Calculated properties

Calculations on a neutral V_Pd center (site 1 of 4) in MgFe₂Pd₉ [P4/mmm] (48-site supercell, all Δμ = 0 relative to the elemental phases) with r²SCAN yield a defect formation energy of 1.45 eV.
Calculations on a neutral V_In center in FrInO₂ [I4̄2d] (32-site supercell, all Δμ = 0 relative to the elemental phases) with SOGGA (remark: doubtful: it includes the strain energy of another functional's geometry) yield a defect formation energy of 7.99 eV.
With OFR2, we obtain for a neutral V_Pt center (site 2 of 3) in Mg₃RhPt₂ [P3̄m1] (48-site supercell, all Δμ = 0 relative to the elemental phases) (remark: doubtful: it includes the strain energy of another functional's geometry) a defect formation energy of 1.77 eV.
With GGA-PBEsol, we obtain for a neutral Biᵢ center in Mg₂BiN [R3̄m] (28-site supercell, all Δμ = 0 relative to the elemental phases) a defect formation energy of 5.32 eV.
With HSE, we obtain for a neutral P_Al center (site 1 of 5) in ordered AlP₀.₇₅As₀.₂₅ [Amm2] (32-site supercell, all Δμ = 0 relative to the elemental phases) (remark: doubtful: it includes the strain energy of another functional's geometry) a defect formation energy of 3.62 eV.
Calculations on a neutral V_Pt center (site 3 of 4) in HfPt₉Sn₂ [P4/mmm] (24-site supercell, all Δμ = 0 relative to the elemental phases) with GGA-PBEsol yield a defect formation energy of 1.10 eV.
Calculations on a neutral V_Ge center (4-fold site) in Ba₂AuIn₄Ge₃ [P4̄m2] (30-site supercell, all Δμ = 0 relative to the elemental phases) with PET-OMAD-S (machine-learned potential) yield a defect formation energy of 0.15 eV.
With GGA-PBEsol, we obtain for a neutral O vacancy (next to 1 Fe) in LiSr4Fe3O12 [Im-3m] (40-atom cell, from the pure elements) a defect formation energy of 0.13 eV.
With r²SCAN-L, we obtain for a neutral V_Ti center (site 3 of 3) in Ti₃Ta₂NbRu₆ [I4mm] (24-site supercell, all Δμ = 0 relative to the elemental phases) (remark: doubtful: it includes the strain energy of another functional's geometry) a defect formation energy of 1.63 eV.
Calculations on a neutral V_Li center (next to 4 Li and 4 Tl) in Li₃Tl [Fm3̄m] (32-atom supercell, Li-rich conditions) with BLYP (remark: doubtful: it includes the strain energy of another functional's geometry) yield a defect formation energy of 0.74 eV.
With PET-OMat-S (machine-learned potential), we obtain for a neutral Laᵢ center in LaNi₄Cu [P6̄m2] (36-site supercell, all Δμ = 0 relative to the elemental phases) a defect formation energy of 3.10 eV.
With OFR2, we obtain for a neutral O interstitial in CaTi2IrO8 [Cmmm] (24-atom cell, from the pure elements) (remark: doubtful: it includes the strain energy of another functional's geometry) a defect formation energy of 0.85 eV.
Calculations on a neutral V_N center in Cs₂LiCoC₆N₆ [Fm3̄m] (32-site supercell, all Δμ = 0 relative to the elemental phases) with DFT-LDA (remark: doubtful: it includes the strain energy of another functional's geometry) yield a defect formation energy of 5.30 eV.
With rMS-RPBEl, we obtain for a neutral Pd vacancy (site 3 of 4) in TiMoPd6 [Pmm2] (32-atom cell, from the pure elements) (remark: doubtful: it includes the strain energy of another functional's geometry) a defect formation energy of 2.09 eV.
Calculations on a neutral V_Mg center in CaMg₆Y₂ [P3̄1m] (54-site supercell, all Δμ = 0 relative to the elemental phases) with GGA-PBEsol yield a defect formation energy of 1.27 eV.
With optB88-vdW, we obtain for a neutral V_Bi center in AgInBi [F4̄3m] (24-site supercell, all Δμ = 0 relative to the elemental phases) a defect formation energy of 0.42 eV.
Calculations on a neutral W_Se center (site 2 of 4) in NbW₃Se₄Te₄ [P3m1] (36-site supercell, all Δμ = 0 relative to the elemental phases) with r²SCAN (remark: doubtful: it includes the strain energy of another functional's geometry) yield a defect formation energy of 5.28 eV.
Calculations on a neutral Rh_Ir center in Ti₄IrRh [P4/mmm] (24-site supercell, all Δμ = 0 relative to the elemental phases) with r²SCAN yield a defect formation energy of 0.31 eV.
With r²SCAN, we obtain for a neutral Al_In center (site 5 of 5) in In₅AlP₅As [Cm] (36-site supercell, all Δμ = 0 relative to the elemental phases) a defect formation energy of -0.57 eV.
With r²SCAN, we obtain for a neutral V_P center (site 3 of 4) in ordered AlP₀.₈As₀.₂ [Cm] (50-site supercell, all Δμ = 0 relative to the elemental phases) a defect formation energy of 4.85 eV.
With LAK, we obtain for a neutral H interstitial in C14 Be2W [P63/mmc] (36-atom cell, Be-rich) (remark: doubtful: it includes the strain energy of another functional's geometry) a defect formation energy of 0.78 eV.
With r²SCAN, we obtain for a neutral Ga-on-Al antisite in InGa5Al2N8 [C222] (32-atom cell, from the pure elements) a defect formation energy of 1.92 eV.
With r²SCAN+D3(BJ)-ATM, we obtain for a neutral V_As center in ordered NbAs₀.₂₅P₀.₇₅ [Pc] (32-site supercell, all Δμ = 0 relative to the elemental phases) a defect formation energy of 4.01 eV.
Calculations on a neutral V_S center (next to 6 Sn) in SnPbS₂ [Pmmm] (24-site supercell, all Δμ = 0 relative to the elemental phases) with vdW-DF-cx (remark: doubtful: it includes the strain energy of another functional's geometry) yield a defect formation energy of 2.48 eV.